DFT results

| formula | symmetry | functional | α<sub>c</sub> (300 K, MLIP) [ppm/K] |
|---|---|---|---|
| MgTiO2 | P63/mmc | a learned potential, quasi-harmonic to first order, on a structure that the potential relaxed and DFT didn't | 7.9 |